Ti5VAlC3 [R3m]
functional: r2SCAN
N(E) within ~0.2 eV of EF: 0.521 states/eV per atom
spin polarisation near the Fermi level: 48.01 %
largest local spin magnetic moment μ_spin: 1.322 μB

VPdS2 [P-6m2]
functional: LDA
N(E) within ~0.2 eV of EF: 0.512 states/eV per atom
average band velocity magnitude at EF: 3.301 10⁵ m/s

1T-TiSeS
functional: LDA
N(E) within ~0.2 eV of EF: 0.292 states/eV per atom
average band velocity magnitude at EF: 3.877 10⁵ m/s

Sc2Ti3N4 [P-3m1], +1% biaxial strain in the (0001) plane
functional: PBEsol
N(E) within ~0.2 eV of EF: 0.467 states/eV per atom
total energy per atom referenced to zero strain: 3.081 meV atom⁻¹
average of the two in-plane principal stresses (tension taken as positive): 4.743 GPa

RhCo2Ni [Pmm2], -0.75% biaxial strain in the (001) plane
functional: PBEsol
N(E) within ~0.2 eV of EF: 1.005 states/eV per atom
average band velocity magnitude at EF: 2.831 10⁵ m/s
spin polarisation near the Fermi level: -31.73 %
largest local spin magnetic moment μ_spin: 1.742 μB
orbital moment of the most magnetic element: 0.070 μB
total energy per atom referenced to zero strain: 1.944 meV atom⁻¹

Ag2CoAl3 [P4/mmm]
functional: LDA
N(E) within ~0.2 eV of EF: 0.422 states/eV per atom
spin polarisation near the Fermi level: -20.84 %
largest local spin magnetic moment μ_spin: 0.318 μB

SmMnGe [P4/nmm]
functional: r2SCAN
N(E) within ~0.2 eV of EF: 1.681 states/eV per atom
spin polarisation near the Fermi level: 63.87 %
largest local spin magnetic moment μ_spin: 5.459 μB

Rh4AgCu [Amm2]
functional: HISS
N(E) within ~0.2 eV of EF: 0.644 states/eV per atom

La2Ir3NiP4 [P-4m2], +1.2% shear strain between [110] and [001]
functional: r2SCAN
remark: doubtful: the cell's symmetry or starting geometry may have kept it from a lower structure
N(E) within ~0.2 eV of EF: 0.557 states/eV per atom
total energy per atom referenced to zero strain: 0.665 meV atom⁻¹

UCo4Sn [F-43m]
functional: PBEsol
remark: doubtful
N(E) within ~0.2 eV of EF: 1.247 states/eV per atom

MgZr4N5 [Immm]
functional: rev-vdW-DF2
N(E) within ~0.2 eV of EF: 0.239 states/eV per atom

Sn2TiS3Te3 [P3m1], on the lattice of Sn2ZrS3Te3
functional: mBEEF
remark: doubtful: the average over energy may be far from the value at the Fermi level itself, and can even change the other way
N(E) within ~0.2 eV of EF: 0.253 states/eV per atom

VCr7 [I4/mmm], at 6 GPa
functional: HSE06
N(E) within ~0.2 eV of EF: 0.422 states/eV per atom
arithmetic mean of the Voigt and Reuss shear moduli: 142.0 GPa
modulus of elasticity (Hill average): 369.7 GPa
single-crystal elastic constant C11: 494.0 GPa
single-crystal elastic constant C12: 273.4 GPa
single-crystal elastic constant C13: 167.0 GPa

Ti2Pd4Ni2B [I4/mmm]
functional: PBEsol+SOC
N(E) within ~0.2 eV of EF: 1.454 states/eV per atom
largest local spin magnetic moment μ_spin: 0.626 μB
largest orbital moment magnitude on any atom: 0.007 μB

UFeAl [P-62m]
functional: PBEsol
N(E) within ~0.2 eV of EF: 1.719 states/eV per atom
spin polarisation near the Fermi level: 26.50 %
largest local spin magnetic moment μ_spin: 0.692 μB

Pt2SnSi2 [P63/mmc]
functional: PBEsol
N(E) within ~0.2 eV of EF: 0.297 states/eV per atom

Hf3Pt [Pm-3n]
functional: PBEsol
N(E) within ~0.2 eV of EF: 1.103 states/eV per atom

NbSn [I4/mmm]
functional: PBEsol
N(E) within ~0.2 eV of EF: 0.744 states/eV per atom
average band velocity magnitude at EF: 3.628 10⁵ m/s

ZrTiSn2Se2 [P4mm]
functional: N12
N(E) within ~0.2 eV of EF: 0.431 states/eV per atom

Nb2W5 [R-3m], -1% biaxial strain in the (11-20) plane
functional: PBEsol
N(E) within ~0.2 eV of EF: 0.411 states/eV per atom
total energy per atom referenced to zero strain: 5.052 meV atom⁻¹
average of the two in-plane principal stresses (tension taken as positive): -4.827 GPa

Ca2ScAg4Ge3 [P-4m2], on the lattice of Ca2ScPd4Ge3
functional: SCAN
N(E) within ~0.2 eV of EF: 0.384 states/eV per atom

TaNb3Mo3Al [R3]
functional: MS2
N(E) within ~0.2 eV of EF: 0.611 states/eV per atom

MoAu5 [Cmmm]
functional: PBEsol+SOC
remark: not the ground state
N(E) within ~0.2 eV of EF: 0.777 states/eV per atom
largest local spin magnetic moment μ_spin: 1.577 μB
largest orbital moment magnitude on any atom: 0.032 μB

YGa [Cmcm], -1% uniaxial strain along [100]
functional: PBEsol
N(E) within ~0.2 eV of EF: 0.883 states/eV per atom
average band velocity magnitude at EF: 2.937 10⁵ m/s
total energy per atom referenced to zero strain: 0.585 meV atom⁻¹
uniaxial stress (tension positive): -0.718 GPa

CoIr5Si3 [I-4m2]
functional: HSE06
N(E) within ~0.2 eV of EF: 0.352 states/eV per atom

YAg4Ga [Cmmm]
functional: rMS-RPBEl
N(E) within ~0.2 eV of EF: 0.462 states/eV per atom

CoNi3SiGe [P3m1], at 6 GPa
functional: r2SCAN
N(E) within ~0.2 eV of EF: 0.542 states/eV per atom

Cd2LaRh [Cmcm], +3% uniaxial strain along [010]
functional: TM
N(E) within ~0.2 eV of EF: 0.579 states/eV per atom

V2Au3Zn [P4/mmm]
functional: r2SCAN
remark: not the ground state; doubtful
N(E) within ~0.2 eV of EF: 0.862 states/eV per atom

Mn2Au3Al [P4mm]
functional: optB88-vdW
N(E) within ~0.2 eV of EF: 0.606 states/eV per atom
spin polarisation near the Fermi level: -51.25 %
largest local spin magnetic moment μ_spin: 3.898 μB

LuNi5 [P6/mmm]
functional: r2SCAN
N(E) within ~0.2 eV of EF: 0.749 states/eV per atom
spin polarisation near the Fermi level: -54.21 %
largest local spin magnetic moment μ_spin: 0.477 μB

Ru5Au [P4/mmm], on the lattice of Pt5Au
functional: revTPSS
N(E) within ~0.2 eV of EF: 1.259 states/eV per atom